Task: estimate the PET-OMat-S (machine-learned potential) result for SnGe₂Se₂Te [Cmc2₁, No. 36].
Answer: atomic volume 28.6 Å³ per atom

Task: estimate the r²SCAN result for a (100) slab of cerium cobalt germanide (CeCoGe₃) (about 11 Å thick).
Answer: work function 4.07 eV

Task: estimate the optB88-vdW result for Ca_Sr (site 1 of 2) in lithium strontium ruthenium oxide (LiSr₃Ru₂O₉) [P3̄, No. 147] (1 in 9) (remark: doubtful: it includes the strain energy of another functional's geometry).
Answer: substitutional energy 0.49 eV

Task: estimate the SevenNet-l3i5 (machine-learned potential) result for Co7Ga3 [C2/m].
Answer: G_Hill 53.22 GPa, VRH-averaged elastic modulus E 145.5 GPa, VRH Poisson's ratio 0.367, polycrystalline longitudinal sound velocity 5.352 km s⁻¹, vt (polycrystal) 2.452 km s⁻¹ and elastic Debye temperature θD 362.8 K